Relaxed structures from a DFT study of Nb on Al's site in Ga3AlAs4 (P-43m)

They can include metastable forms and reference structures, such as a clean host or a free molecule. Learned potentials proposed many of the starting structures, and made any amorphous part.

A periodic cell (Al5As24Ga18Nb, charge -1, net moment 3 μB), relaxed in DD-RSH-CAM:
48
Lattice="-5.6712 -5.6712 5.6712 -5.6712 5.6712 5.6712 -5.6712 0 -11.3425" pbc="T T T"
As -7.054 1.394 -7.113
Ga -8.494 -2.82 -5.661
Al -5.643 0.01 -5.686
Ga -8.475 2.818 -5.711
Nb -11.367 5.536 -5.642
As -9.896 -4.236 -4.268
As -7.066 -1.374 -4.269
As -9.929 1.437 -4.274
Ga -11.314 -2.837 -2.861
Ga -14.127 -0.006 -2.879
Ga -8.511 0.019 -2.85
Ga -5.671 -2.811 -2.843
Ga -2.837 0.029 -2.841
Ga -11.358 2.815 -2.811
As -15.495 -1.445 -1.509
As -7.082 -4.235 -1.409
As -9.935 -1.385 -1.417
As -4.25 -1.412 -1.419
As -12.762 1.395 -1.391
As -7.079 1.428 -1.432
As -9.916 4.26 -1.431
Ga -8.502 -2.796 -0.009
Al -11.343 0.003 0.016
Al -5.668 0.01 -0.028
Ga -8.506 2.843 -0.007
As -9.92 -4.232 1.393
As -12.76 -1.416 1.409
As -7.072 -1.381 1.397
As -9.931 1.425 1.416
As -4.251 1.406 1.381
As -7.096 4.258 1.418
As -1.551 -1.497 1.529
Ga -11.336 -2.813 2.826
Ga -5.686 -2.831 2.837
Ga -14.169 0.027 2.827
Ga -8.496 0.018 2.833
Ga -5.645 2.832 2.81
Ga -2.883 0.004 2.865
As -7.087 -4.241 4.239
As -9.934 -1.383 4.255
As -4.28 -1.419 4.282
As -7.078 1.436 4.256
Ga -8.501 -2.831 5.637
Al -11.365 0.001 5.673
Al -5.669 0.001 5.664
Ga -8.549 2.8 5.687
As -7.052 -1.423 7.043
As -9.959 1.382 7.103

A periodic cell (Al5As24Ga18Nb, charge +2), relaxed in HSE06 with forces of up to 0.19 eV/Å left:
48
Lattice="-5.6712 -5.6712 5.6712 -5.6712 5.6712 5.6712 -5.6712 0 -11.3425" pbc="T T T"
As -7.084 1.421 -7.077
Ga -8.461 -2.794 -5.714
Al -5.669 0.001 -5.657
Ga -8.48 2.813 -5.616
As -9.922 1.402 -4.254
As -12.757 4.243 -4.251
As -9.909 -4.226 -4.234
As -7.081 -1.417 -4.248
Ga -2.881 -0.045 -2.871
Ga -11.383 -2.792 -2.799
Ga -8.499 -0.009 -2.832
Ga -11.273 2.814 -2.803
Ga -5.675 2.825 -2.83
As -7.086 -4.246 -1.42
As -9.913 -1.419 -1.413
As -4.278 -1.413 -1.415
As -12.746 1.42 -1.418
As -7.092 1.414 -1.424
As -9.918 4.266 -1.398
Ga -8.507 -2.849 -0.002
Al -11.323 0.002 0
Al -5.693 0.002 -0.003
Ga -8.507 2.818 -0.002
As -9.928 -4.245 1.416
As -12.737 -1.412 1.413
As -7.101 -1.419 1.411
As -9.921 1.413 1.42
As -4.272 1.42 1.415
As -7.097 4.267 1.396
Ga -5.633 -2.793 2.795
Ga -8.516 -0.01 2.829
Ga -11.34 2.823 2.825
Ga -5.742 2.815 2.797
Ga -14.136 -0.045 2.867
Ga -2.865 0.054 2.864
As -7.105 -4.23 4.234
As -9.934 -1.416 4.246
As -7.091 1.402 4.25
As -4.25 -1.407 4.252
As -4.269 4.253 4.256
Ga -8.536 2.81 5.612
Nb -5.678 -5.644 5.679
Ga -8.554 -2.795 5.71
Al -11.346 0.001 5.657
Al -5.671 0.01 5.669
As -7.093 -1.403 7.087
As -9.932 1.419 7.079
Ga -8.478 0.054 8.476

A periodic cell (Al5As24Ga18Nb, charge +1, atomic moments summing to 0.8 μB), relaxed in HSE06 with forces of up to 0.14 eV/Å left:
48
Lattice="-5.6712 -5.6712 5.6712 -5.6712 5.6712 5.6712 -5.6712 0 -11.3425" pbc="T T T"
As -7.065 1.409 -7.095
Ga -8.465 -2.794 -5.701
Al -5.651 0.006 -5.672
Ga -8.481 2.803 -5.655
As -7.069 -1.401 -4.261
As -9.916 1.402 -4.258
As -9.898 -4.189 -4.239
Ga -2.853 -0.026 -2.856
Ga -11.357 -2.794 -2.811
Ga -8.498 -0.005 -2.838
Ga -11.305 2.805 -2.815
Ga -5.67 2.833 -2.836
As -7.094 -4.246 -1.431
As -9.917 -1.403 -1.407
As -4.26 -1.422 -1.421
As -12.751 1.41 -1.409
As -7.086 1.418 -1.428
As -9.918 4.257 -1.417
Ga -8.504 -2.836 -0.007
Al -11.333 0.003 0.008
Al -5.675 0.004 -0.02
Ga -8.504 2.83 -0.008
As -9.917 -4.245 1.415
As -12.748 -1.424 1.407
As -7.089 -1.403 1.394
As -9.92 1.419 1.414
As -4.257 1.412 1.397
As -7.09 4.257 1.403
Ga -5.651 -2.796 2.797
Ga -14.157 -0.027 2.839
Ga -8.51 -0.006 2.823
Ga -2.841 0.026 2.836
Ga -11.339 2.833 2.821
Ga -5.703 2.808 2.803
As -7.108 -4.192 4.227
As -9.94 -1.4 4.246
As -4.245 -1.404 4.243
As -7.09 1.401 4.244
As -4.255 4.201 4.246
Ga -8.531 2.798 5.64
Nb -5.674 -5.651 5.674
Ga -8.542 -2.795 5.683
Al -11.359 0.005 5.658
Al -5.67 0.005 5.666
As -7.095 -1.401 7.088
As -9.945 1.404 7.084
As -7.094 4.192 7.091
Ga -8.498 0.027 8.495

A periodic cell (Al5As24Ga18Nb, atomic moments summing to 1.5 μB), relaxed in HSE06 with forces of up to 0.11 eV/Å left:
48
Lattice="-5.6712 -5.6712 5.6712 -5.6712 5.6712 5.6712 -5.6712 0 -11.3425" pbc="T T T"
As -7.074 1.408 -7.099
Ga -8.483 -2.808 -5.673
Al -5.66 0.004 -5.685
Ga -8.49 2.814 -5.676
As -7.068 -1.397 -4.257
As -9.927 1.418 -4.255
As -9.881 -4.2 -4.211
Ga -2.853 0.005 -2.856
Ga -11.34 -2.808 -2.819
Ga -5.671 -2.833 -2.836
Ga -14.161 -0.002 -2.85
Ga -8.51 0.001 -2.842
Ga -11.342 2.816 -2.816
As -7.083 -4.248 -1.404
As -9.929 -1.393 -1.399
As -4.252 -1.419 -1.423
As -12.76 1.405 -1.4
As -7.09 1.419 -1.428
As -9.918 4.252 -1.419
Ga -8.508 -2.827 -0.003
Al -11.347 0.005 0.023
Al -5.67 0.005 -0.024
Ga -8.507 2.833 -0.002
As -9.932 -4.247 1.4
As -12.763 -1.42 1.421
As -7.087 -1.394 1.396
As -9.924 1.419 1.425
As -4.256 1.405 1.398
As -7.096 4.252 1.416
Ga -11.344 -2.833 2.832
Ga -5.675 -2.808 2.815
Ga -8.505 0.001 2.839
Ga -2.856 -0.002 2.849
Ga -5.673 2.818 2.814
Ga -14.162 0.004 2.851
As -7.134 -4.201 4.208
As -4.218 4.211 4.217
As -9.946 -1.397 4.255
As -4.264 -1.412 4.264
As -7.087 1.418 4.253
Nb -5.678 -5.663 5.676
Ga -8.531 -2.809 5.668
Al -11.356 0.004 5.683
Al -5.672 0.005 5.671
Ga -8.527 2.812 5.672
As -7.081 -1.411 7.077
As -9.941 1.406 7.098
As -7.134 4.204 7.13

A periodic cell (Al5As24Ga18Nb, charge -1, atomic moments summing to 1.9 μB), relaxed in HSE06 with forces of up to 0.12 eV/Å left:
48
Lattice="-5.6712 -5.6712 5.6712 -5.6712 5.6712 5.6712 -5.6712 0 -11.3425" pbc="T T T"
As -7.062 1.409 -7.109
Ga -8.499 -2.818 -5.659
Al -5.651 0.014 -5.684
Ga -8.484 2.831 -5.709
Nb -11.39 5.532 -5.61
As -9.899 -4.24 -4.27
As -7.071 -1.378 -4.264
As -9.93 1.44 -4.269
Ga -11.311 -2.837 -2.861
Ga -14.136 -0.008 -2.87
Ga -5.676 -2.813 -2.837
Ga -8.513 0.023 -2.85
Ga -2.833 0.033 -2.836
Ga -11.358 2.813 -2.801
As -15.52 -1.424 -1.489
As -7.088 -4.237 -1.409
As -9.931 -1.388 -1.416
As -4.25 -1.412 -1.421
As -12.763 1.397 -1.386
As -7.082 1.431 -1.432
As -9.915 4.261 -1.425
Ga -8.501 -2.797 -0.006
Al -11.344 0 0.022
Al -5.668 0.012 -0.023
Ga -8.509 2.84 -0.005
As -9.918 -4.234 1.397
As -12.76 -1.42 1.42
As -7.075 -1.382 1.403
As -9.93 1.428 1.425
As -4.252 1.415 1.39
As -7.104 4.256 1.42
As -1.564 -1.511 1.547
Ga -11.332 -2.818 2.829
Ga -5.689 -2.83 2.842
Ga -14.174 0.029 2.826
Ga -8.497 0.02 2.838
Ga -5.647 2.841 2.817
Ga -2.886 0.011 2.872
As -7.077 -4.249 4.245
As -9.933 -1.387 4.257
As -4.281 -1.413 4.282
As -7.082 1.439 4.258
Ga -8.496 -2.834 5.636
Al -11.366 0.001 5.678
Al -5.677 0.002 5.673
Ga -8.555 2.801 5.689
As -7.065 -1.424 7.057
As -9.96 1.386 7.107

A periodic cell (Al5As24Ga18Nb, charge -2, atomic moments summing to 1.5 μB), relaxed in HSE06:
48
Lattice="-5.6712 -5.6712 5.6712 -5.6712 5.6712 5.6712 -5.6712 0 -11.3425" pbc="T T T"
As -9.951 -1.404 -7.061
As -7.057 1.402 -7.121
Ga -8.498 -2.809 -5.657
Al -5.654 0.018 -5.691
Ga -8.486 2.827 -5.722
Nb -11.396 5.564 -5.607
As -9.889 -4.247 -4.269
As -7.066 -1.368 -4.259
As -9.927 1.433 -4.27
Ga -11.304 -2.832 -2.864
Ga -14.142 -0.017 -2.862
Ga -5.679 -2.815 -2.836
Ga -8.514 0.028 -2.846
Ga -2.834 0.024 -2.838
Ga -11.36 2.809 -2.806
As -15.538 -1.403 -1.466
As -7.084 -4.233 -1.401
As -9.93 -1.385 -1.408
As -4.249 -1.424 -1.417
As -12.766 1.392 -1.385
As -7.081 1.433 -1.425
As -9.919 4.255 -1.425
Ga -8.504 -2.802 -0.006
Al -11.353 -0.004 0.023
Al -5.665 0.007 -0.021
Ga -8.509 2.836 -0.002
As -9.924 -4.232 1.395
As -12.764 -1.432 1.42
As -7.084 -1.381 1.399
As -9.939 1.433 1.422
As -4.248 1.411 1.383
As -7.099 4.248 1.419
As -1.551 -1.503 1.533
Ga -11.334 -2.825 2.83
Ga -5.688 -2.822 2.84
Ga -14.171 0.023 2.829
Ga -8.501 0.029 2.835
Ga -5.634 2.839 2.825
Ga -2.877 0.004 2.86
As -7.085 -4.249 4.235
As -9.939 -1.381 4.251
As -7.08 1.43 4.255
Ga -8.496 -2.822 5.633
Al -11.361 0.004 5.685
Al -5.676 -0.004 5.674
Ga -8.55 2.79 5.692
As -7.065 -1.418 7.06
As -9.959 1.381 7.114

A periodic cell (Al5As24Ga18Nb, charge -4), relaxed in HSE06 with forces of up to 0.21 eV/Å left:
48
Lattice="-5.6712 -5.6712 5.6712 -5.6712 5.6712 5.6712 -5.6712 0 -11.3425" pbc="T T T"
As -7.047 1.389 -7.136
Ga -8.488 2.823 -5.767
Al -5.644 0 -5.702
Ga -8.551 -2.837 -5.637
Nb -11.457 5.419 -5.529
As -9.965 -4.36 -4.356
As -7.075 -1.363 -4.278
As -9.934 1.432 -4.293
Ga -11.268 -2.875 -2.913
Ga -5.677 -2.796 -2.855
Ga -8.527 0.022 -2.862
Ga -14.156 -0.031 -2.85
Ga -2.816 0.051 -2.824
Ga -11.362 2.802 -2.817
As -7.075 1.425 -1.452
As -7.088 -4.236 -1.419
As -15.587 -1.378 -1.421
As -9.96 -1.372 -1.42
As -4.259 -1.422 -1.424
As -12.774 1.4 -1.379
As -9.912 4.252 -1.448
Ga -8.503 -2.763 -0.04
Al -11.361 -0.003 0.023
Al -5.677 -0.004 -0.038
Ga -8.506 2.843 -0.019
As -9.908 -4.233 1.365
As -12.768 -1.44 1.405
As -7.075 -1.386 1.384
As -9.934 1.42 1.413
As -4.267 1.422 1.356
As -7.114 4.254 1.416
As -1.635 -1.56 1.572
Ga -11.324 -2.809 2.806
Ga -14.175 0.039 2.788
Ga -8.495 0.016 2.819
Ga -5.62 2.852 2.824
Ga -5.742 -2.87 2.883
Ga -2.91 0.039 2.854
As -9.938 -1.375 4.244
As -6.993 -4.39 4.333
As -4.301 -1.414 4.28
As -7.084 1.425 4.253
Ga -8.455 -2.866 5.576
Al -11.375 -0.005 5.674
Al -5.702 -0.026 5.682
Ga -8.587 2.763 5.671
As -7.083 -1.456 7.064
As -9.982 1.367 7.122

A periodic cell (Al5As24Ga18Nb, charge -3, atomic moments summing to 1.1 μB), relaxed in HSE06 with forces of up to 0.14 eV/Å left:
48
Lattice="-5.6712 -5.6712 5.6712 -5.6712 5.6712 5.6712 -5.6712 0 -11.3425" pbc="T T T"
As -9.935 -1.39 -7.073
As -7.042 1.42 -7.12
Ga -8.494 2.862 -5.758
Ga -8.489 -2.811 -5.677
Al -5.638 0.026 -5.693
Nb -11.477 5.501 -5.514
As -9.886 -4.276 -4.322
As -7.06 -1.355 -4.274
As -9.911 1.443 -4.291
Ga -11.269 -2.853 -2.895
Ga -14.126 -0.034 -2.873
Ga -8.499 0.044 -2.855
Ga -5.666 -2.792 -2.849
Ga -2.814 0.038 -2.845
Ga -11.326 2.804 -2.809
As -7.078 -4.22 -1.417
As -9.929 -1.369 -1.426
As -4.243 -1.403 -1.422
As -15.577 -1.32 -1.428
As -12.746 1.394 -1.399
As -7.061 1.446 -1.435
As -9.903 4.272 -1.435
Ga -8.488 -2.765 -0.025
Al -11.339 0.003 0.02
Al -5.657 0.017 -0.025
Ga -8.501 2.85 -0.009
As -9.903 -4.214 1.382
As -12.75 -1.428 1.409
As -7.065 -1.372 1.395
As -9.928 1.435 1.417
As -4.245 1.439 1.374
As -7.094 4.264 1.41
As -1.616 -1.57 1.591
Ga -11.313 -2.798 2.823
Ga -5.667 -2.827 2.837
Ga -14.154 0.032 2.806
Ga -8.483 0.037 2.823
Ga -2.867 0.056 2.85
Ga -5.606 2.882 2.835
As -7.023 -4.284 4.241
As -9.917 -1.364 4.248
As -7.06 1.44 4.244
Ga -8.461 -2.841 5.597
Al -11.361 0.011 5.669
Al -5.67 -0.004 5.668
Ga -8.555 2.777 5.66
As -7.046 -1.44 7.043
As -9.949 1.373 7.102

A periodic cell (Al5As24Ga18Nb, charge -1, atomic moments summing to 0.8 μB), relaxed in HSE06 with forces of up to 0.11 eV/Å left:
48
Lattice="-5.6712 -5.6712 5.6712 -5.6712 5.6712 5.6712 -5.6712 0 -11.3425" pbc="T T T"
As -7.058 1.402 -7.118
Ga -8.493 -2.806 -5.663
Al -5.651 0.007 -5.699
Ga -8.492 2.804 -5.709
As -7.058 -1.386 -4.265
As -9.924 1.412 -4.263
As -9.89 -4.222 -4.234
Ga -11.317 -2.807 -2.838
Ga -5.669 -2.828 -2.839
Ga -14.168 -0.007 -2.843
Ga -8.508 0.005 -2.847
Ga -2.837 0.007 -2.848
Ga -11.361 2.808 -2.828
As -7.085 -4.247 -1.412
As -9.927 -1.383 -1.395
As -4.242 -1.429 -1.425
As -12.763 1.402 -1.392
As -7.085 1.422 -1.43
As -9.918 4.245 -1.431
Ga -8.507 -2.824 -0.007
Al -11.353 0.003 0.025
Al -5.656 0.005 -0.033
Ga -8.505 2.838 -0.007
As -9.927 -4.249 1.399
As -12.767 -1.431 1.414
As -7.081 -1.387 1.382
As -9.924 1.424 1.419
As -4.241 1.404 1.381
As -7.091 4.245 1.418
Ga -11.341 -2.829 2.827
Ga -5.688 -2.807 2.824
Ga -14.17 0.007 2.834
Ga -8.501 0.004 2.832
Ga -2.84 -0.01 2.829
Ga -5.647 2.81 2.816
As -7.116 -4.222 4.219
As -9.953 -1.383 4.249
As -7.085 1.411 4.25
As -4.222 4.219 4.218
As -4.257 -1.399 4.256
Ga -8.516 -2.804 5.641
Al -11.361 0.007 5.685
Al -5.672 -0.001 5.668
Ga -8.52 2.802 5.694
Nb -5.667 5.666 5.665
As -7.084 -1.403 7.078
As -9.952 1.399 7.103
As -7.117 4.214 7.112

A periodic cell (Al5As24Ga18Nb, charge +2), relaxed in DD-RSH-CAM with forces of up to 0.12 eV/Å left:
48
Lattice="-5.6712 -5.6712 5.6712 -5.6712 5.6712 5.6712 -5.6712 0 -11.3425" pbc="T T T"
Ga -8.529 0.023 -8.482
As -7.091 1.422 -7.077
As -9.925 4.223 -7.074
Ga -8.507 -2.818 -5.727
Al -5.693 0.006 -5.649
Ga -8.443 2.824 -5.562
As -7.103 -1.426 -4.259
As -9.919 -4.248 -4.238
As -9.915 1.411 -4.222
Ga -2.872 -0.018 -2.897
Ga -11.394 -2.812 -2.836
Ga -8.483 -0.009 -2.8
Ga -11.28 2.819 -2.759
Ga -5.668 2.829 -2.822
As -7.071 -4.239 -1.409
As -9.928 -1.43 -1.42
As -4.286 -1.384 -1.442
As -12.764 1.402 -1.409
As -7.084 1.422 -1.402
As -9.932 4.287 -1.382
Ga -8.507 -2.84 -0.003
Al -11.325 -0.002 -0.008
Al -5.692 -0.003 0.002
Ga -8.509 2.838 -0.001
As -9.942 -4.239 1.403
As -12.722 -1.378 1.445
As -7.087 -1.43 1.416
As -9.933 1.421 1.399
As -4.258 1.403 1.405
As -7.084 4.284 1.381
Ga -5.624 -2.814 2.83
Ga -8.532 -0.008 2.795
Ga -11.346 2.832 2.819
Ga -5.729 2.822 2.759
Ga -14.145 -0.015 2.893
As -7.096 -4.253 4.236
As -7.098 1.412 4.215
As -9.915 -1.423 4.255
As -4.272 -1.394 4.27
Al -11.325 0.005 5.649
Ga -8.561 2.823 5.566
Ga -8.512 -2.819 5.72
Al -5.672 0.059 5.669
Nb -5.678 5.662 5.679
As -7.076 -1.39 7.067
As -9.925 1.42 7.076
As -7.094 4.216 7.088
Ga -8.488 0.021 8.478

A periodic cell (Al5As24Ga18Nb, charge +1, atomic moments summing to 0.8 μB), relaxed in DD-RSH-CAM with forces of up to 0.12 eV/Å left:
48
Lattice="-5.6712 -5.6712 5.6712 -5.6712 5.6712 5.6712 -5.6712 0 -11.3425" pbc="T T T"
Ga -8.508 0.016 -8.5
As -9.924 -1.393 -7.084
As -7.065 1.406 -7.087
Ga -8.506 -2.822 -5.713
Al -11.333 0.035 -5.672
Al -5.662 0.002 -5.659
Ga -8.502 2.818 -5.668
Nb -11.336 5.667 -5.66
As -12.744 -1.388 -4.256
As -7.09 -1.412 -4.27
As -9.89 -4.222 -4.226
As -9.909 1.407 -4.242
Ga -5.671 -2.826 -2.851
Ga -2.867 -0.012 -2.884
Ga -11.366 -2.82 -2.84
Ga -14.167 0.016 -2.842
Ga -8.478 -0.001 -2.805
Ga -11.328 2.818 -2.826
As -7.069 -4.234 -1.407
As -9.927 -1.412 -1.413
As -4.279 -1.39 -1.436
As -12.75 1.403 -1.403
As -7.073 1.428 -1.404
As -9.937 4.266 -1.414
Ga -8.502 -2.823 0.001
Al -11.328 -0.002 0.008
Al -5.677 0.003 0
Ga -8.509 2.847 -0.007
As -9.931 -4.232 1.408
As -12.754 -1.413 1.405
As -7.068 -1.418 1.417
As -9.926 1.425 1.406
As -4.246 1.404 1.395
As -7.09 4.29 1.376
Ga -5.735 2.813 2.746
Ga -11.342 -2.822 2.843
Ga -5.63 -2.823 2.843
Ga -8.523 -0.006 2.803
Ga -14.134 -0.019 2.882
As -7.098 -4.229 4.231
As -7.088 1.403 4.227
As -4.276 4.188 4.215
As -9.908 -1.417 4.265
Ga -8.562 2.812 5.582
Ga -8.487 -2.822 5.709
Al -11.323 0.008 5.652
As -9.929 1.409 7.083
As -7.122 4.181 7.073

A periodic cell (Al5As24Ga18Nb, atomic moments summing to 1.5 μB), relaxed in DD-RSH-CAM:
48
Lattice="-5.6712 -5.6712 5.6712 -5.6712 5.6712 5.6712 -5.6712 0 -11.3425" pbc="T T T"
As -7.08 1.413 -7.093
Ga -8.513 -2.823 -5.7
Al -5.676 -0.003 -5.683
Ga -8.519 2.827 -5.691
As -7.082 -1.409 -4.266
As -9.918 1.408 -4.25
As -4.278 1.421 -4.283
As -9.868 -4.212 -4.2
Ga -11.362 -2.822 -2.85
Ga -2.868 -0.002 -2.886
Ga -11.355 2.826 -2.851
Ga -5.67 -2.833 -2.836
Ga -8.483 -0.004 -2.807
As -9.939 -1.407 -1.407
As -4.248 -1.416 -1.416
As -12.756 1.409 -1.413
As -7.072 1.42 -1.405
As -9.935 4.251 -1.417
Ga -8.507 -2.833 -0.001
Al -11.354 -0.003 0.006
Al -5.663 -0.002 -0.009
Ga -8.507 2.837 -0.001
As -12.766 -1.417 1.414
As -7.076 -1.408 1.404
As -9.942 1.419 1.402
As -4.26 1.408 1.411
As -7.08 4.251 1.414
As -1.462 -1.442 1.459
Ga -11.344 -2.833 2.833
Ga -5.653 -2.822 2.845
Ga -8.531 -0.004 2.804
Ga -5.66 2.827 2.849
Ga -14.145 -0.002 2.883
Ga -2.852 0.006 2.853
As -7.147 -4.211 4.197
As -7.097 1.408 4.247
As -9.933 -1.408 4.263
As -4.271 -1.395 4.269
As -12.737 1.422 4.28
Nb -5.677 -5.643 5.675
Ga -8.503 -2.823 5.695
Al -11.34 -0.003 5.681
Al -5.673 0.024 5.67
Ga -8.498 2.826 5.687
As -7.075 -1.394 7.071
As -9.935 1.411 7.091
Ga -8.492 0.006 8.489
As -9.889 -1.436 9.888

A periodic cell (Al5As24Ga18Nb, charge -1, atomic moments summing to 2 μB), relaxed in DD-RSH-CAM:
48
Lattice="-5.6712 -5.6712 5.6712 -5.6712 5.6712 5.6712 -5.6712 0 -11.3425" pbc="T T T"
As -7.073 1.413 -7.104
Ga -8.526 -2.829 -5.684
Al -5.666 0.011 -5.688
Ga -8.521 2.833 -5.717
Nb -11.384 5.581 -5.625
As -7.073 -1.392 -4.273
As -9.92 1.421 -4.258
As -9.883 -4.241 -4.243
Ga -11.343 -2.839 -2.877
Ga -2.857 0.012 -2.873
Ga -5.665 -2.819 -2.834
Ga -8.481 0.006 -2.813
Ga -11.368 2.821 -2.844
As -15.529 -1.405 -1.48
As -7.067 -4.243 -1.397
As -9.939 -1.399 -1.415
As -4.243 -1.412 -1.408
As -12.762 1.404 -1.402
As -7.068 1.431 -1.41
As -9.936 4.257 -1.424
Ga -8.505 -2.821 -0.005
Al -11.353 0 0.005
Al -5.661 0.007 -0.009
Ga -8.508 2.846 -0.004
As -9.939 -4.241 1.389
As -12.768 -1.415 1.407
As -7.071 -1.396 1.401
As -9.944 1.426 1.402
As -4.253 1.415 1.404
As -7.081 4.252 1.416
As -1.54 -1.473 1.53
Ga -11.344 -2.821 2.827
Ga -8.528 0.005 2.803
Ga -5.664 -2.835 2.864
Ga -14.153 0.013 2.866
Ga -2.868 0.011 2.866
Ga -5.638 2.837 2.855
As -7.108 -4.243 4.223
As -7.091 1.422 4.25
As -9.932 -1.397 4.262
As -4.284 -1.394 4.285
Ga -8.483 -2.833 5.672
Al -11.346 0.003 5.683
Al -5.675 0.018 5.672
Ga -8.507 2.818 5.7
As -7.061 -1.4 7.056
As -9.944 1.401 7.1
Ga -8.48 -0.002 8.481

A periodic cell (Al5As24Ga18Nb, charge -2, atomic moments summing to 1.6 μB), relaxed in DD-RSH-CAM:
48
Lattice="-5.6712 -5.6712 5.6712 -5.6712 5.6712 5.6712 -5.6712 0 -11.3425" pbc="T T T"
As -7.071 1.408 -7.109
Ga -8.525 -2.827 -5.686
Al -5.669 0.016 -5.695
Ga -8.524 2.831 -5.723
Nb -11.385 5.605 -5.625
As -7.071 -1.385 -4.273
As -9.919 1.414 -4.257
As -9.871 -4.25 -4.24
Ga -11.339 -2.839 -2.879
Ga -14.153 -0.006 -2.858
Ga -2.862 0.008 -2.879
Ga -5.669 -2.822 -2.836
Ga -8.481 0.01 -2.812
Ga -11.37 2.823 -2.849
As -15.543 -1.389 -1.468
As -7.063 -4.237 -1.389
As -9.937 -1.399 -1.41
As -4.244 -1.421 -1.408
As -12.759 1.4 -1.402
As -7.066 1.435 -1.406
As -9.937 4.252 -1.423
Ga -8.505 -2.824 -0.005
Al -11.355 -0.003 0.006
Al -5.658 0.004 -0.009
Ga -8.506 2.843 -0.003
As -9.948 -4.235 1.384
As -12.769 -1.425 1.405
As -7.073 -1.396 1.399
As -9.947 1.432 1.401
As -4.254 1.409 1.401
As -7.077 4.249 1.415
As -1.529 -1.459 1.519
Ga -11.343 -2.822 2.828
Ga -8.526 0.011 2.803
Ga -5.665 -2.834 2.865
Ga -14.148 0.008 2.87
Ga -2.865 0.004 2.861
Ga -5.638 2.836 2.858
As -7.117 -4.251 4.216
As -9.934 -1.392 4.262
As -4.284 -1.39 4.283
As -7.093 1.414 4.252
Ga -8.484 -2.83 5.671
Al -11.341 0.007 5.688
Al -5.675 0.01 5.673
Ga -8.505 2.818 5.706
As -7.063 -1.396 7.059
As -9.944 1.398 7.104

A periodic cell (Al5As24Ga18Nb, charge -4), relaxed in DD-RSH-CAM:
48
Lattice="-5.6712 -5.6712 5.6712 -5.6712 5.6712 5.6712 -5.6712 0 -11.3425" pbc="T T T"
As -7.056 1.398 -7.122
Ga -8.559 -2.845 -5.671
Al -5.667 -0.012 -5.697
Ga -8.515 2.826 -5.743
As -9.943 -4.337 -4.307
As -7.082 -1.388 -4.279
As -9.917 1.409 -4.269
Ga -11.323 -2.856 -2.922
Ga -2.851 0.021 -2.864
Ga -11.38 2.822 -2.872
Ga -5.678 -2.821 -2.849
Ga -14.164 0.007 -2.847
Ga -8.493 -0.008 -2.811
As -9.959 -1.403 -1.404
As -4.292 -1.403 -1.441
As -12.759 1.41 -1.394
As -7.071 1.416 -1.419
As -9.939 4.245 -1.438
Ga -8.505 -2.805 -0.01
Al -11.365 -0.02 0.009
Al -5.68 -0.004 -0.013
Ga -8.515 2.841 -0.012
As -9.937 -4.254 1.367
As -12.763 -1.439 1.412
As -7.062 -1.407 1.392
As -9.951 1.407 1.397
As -4.264 1.408 1.385
As -7.102 4.237 1.419
As -1.58 -1.511 1.464
Ga -11.335 -2.824 2.827
Ga -14.158 0.013 2.845
Ga -8.526 -0.008 2.789
Ga -2.852 0.008 2.836
Ga -5.677 -2.849 2.9
Ga -5.629 2.827 2.86
As -7.1 1.398 4.244
As -7.052 -4.331 4.288
As -9.943 -1.384 4.26
As -4.28 -1.387 4.281
As -12.742 1.419 4.279
Ga -8.465 -2.847 5.644
Ga -8.597 2.789 5.614
Al -11.366 -0.017 5.689
Al -5.686 -0.001 5.679
Nb -5.737 5.517 5.732
As -7.081 -1.405 7.06
As -9.969 1.39 7.102
As -9.896 -1.387 9.897

A periodic cell (Al5As24Ga18Nb, charge -3, atomic moments summing to 1.3 μB), relaxed in DD-RSH-CAM:
48
Lattice="-5.6712 -5.6712 5.6712 -5.6712 5.6712 5.6712 -5.6712 0 -11.3425" pbc="T T T"
As -9.943 -1.385 -7.06
As -7.055 1.423 -7.114
Ga -8.515 -2.826 -5.693
Al -11.331 0.022 -5.676
Al -5.646 0.022 -5.701
Ga -8.519 2.846 -5.741
Nb -11.407 5.572 -5.583
As -9.871 -4.252 -4.264
As -7.052 -1.374 -4.287
As -9.905 1.429 -4.268
Ga -11.332 -2.831 -2.901
Ga -2.848 0.017 -2.886
Ga -11.354 2.831 -2.858
Ga -5.661 -2.815 -2.845
Ga -8.474 0.004 -2.823
As -15.549 -1.344 -1.459
As -9.932 -1.391 -1.418
As -4.239 -1.403 -1.423
As -12.744 1.408 -1.41
As -7.058 1.432 -1.42
As -9.921 4.264 -1.432
Ga -8.49 -2.804 -0.016
Al -11.341 0.001 0.001
Al -5.645 0.015 -0.021
Ga -8.498 2.848 -0.009
As -9.928 -4.226 1.372
As -12.753 -1.417 1.399
As -7.051 -1.386 1.388
As -9.934 1.428 1.395
As -4.246 1.43 1.396
As -7.068 4.262 1.402
As -1.563 -1.479 1.542
Ga -11.334 -2.816 2.821
Ga -8.516 0.006 2.789
Ga -5.654 -2.832 2.868
Ga -14.137 0.016 2.854
Ga -2.863 0.033 2.861
Ga -5.627 2.852 2.865
As -7.078 -4.266 4.223
As -7.081 1.419 4.243
As -9.92 -1.385 4.251
As -12.722 1.434 4.273
Ga -8.462 -2.832 5.656
Al -11.327 0.01 5.674
Ga -8.506 2.824 5.672
As -7.05 -1.39 7.041
As -9.935 1.41 7.093
Ga -8.474 0.006 8.474
